Cs3Rb2ReO6 (space group C2/m) by r2SCAN shifted to the HSE06 gap => n(589 nm) at 4° from the a axis 2.02, n_b(589 nm) 2.03, refractive index at 589 nm approximately along c* 2.09
CoMnBr4 (space group C2/m) by r2SCAN+U+rVV10 => nearest-neighbour bond length d(Co–Br) 2.61 Å, nearest-neighbour bond length d(Mn–Br) 2.68 Å